{"formula": "amorphous HfO2 with 6.7 OH per nm²", "case": "inhibitor layer of trimethylamine (bound by NMe3 → NMe3*), 1.19 nm² cell", "xc": "optB88-vdW//r2SCAN+rVV10", "remark": "r2SCAN+rVV10 missed its lab check on layers' densities and losses; one patch of a glass that a learned potential made; this layer may not form", "ΔE_rxn per added molecule, 0 → 0.8 nm⁻² [eV]": -1.20}
{"formula": "hydroxylated α-Al₂O₃(0001) (15.3 bridging OH/nm²)", "case": "ordered monolayer of the silanetriol C2H8O3Si (O-H* + R-Si(OH)3 → O-Si(OH)2R* + H2O, R = ethyl)", "xc": "rev-vdW-DF2", "remark": "not checked against measurements; the silanes aren't cross-linked; a small difference, which magnifies errors", "ΔE per added molecule (3.41 → 5.11 molecules/nm², ΔE < 0 favorable) [eV]": 1.1}
{"formula": "bare Cu(111)", "case": "ordered monolayer of the carboxylic acid C9H18O2 (R-COOH → RCOO* + ½ H2, R = octyl)", "xc": "r2SCAN+rVV10 on rev-vdW-DF2 geometries", "remark": "not checked against measurements; a small difference, which magnifies errors", "ΔE per added molecule (3.64 → 4.55 molecules/nm², ΔE < 0 favorable) [eV]": -1.5, "ΔE per added molecule (4.55 → 5.21 molecules/nm², ΔE < 0 favorable) [eV]": -1.4}
{"formula": "bare W(110) slab", "case": "inhibitor layer of acetylacetone (enol) (bound by Hacac → C5H7O2* + ½ H2), 1.48 nm² cell", "xc": "rev-vdW-DF2//r2SCAN+rVV10", "remark": "r2SCAN+rVV10 missed its lab check on layers' densities and losses; this form may be reached only by further steps", "ΔE_rxn per added molecule, 0 → 0.7 nm⁻² [eV]": -3.03, "ΔE_rxn per added molecule, 0.7 → 1.3 nm⁻² [eV]": -3.05, "ΔE_rxn per added molecule, 1.3 → 2 nm⁻² [eV]": -3.23, "ΔE_rxn per added molecule, 2 → 2.7 nm⁻² [eV]": -2.22, "ΔE_rxn per added molecule, 2.7 → 3.4 nm⁻² [eV]": -0.02}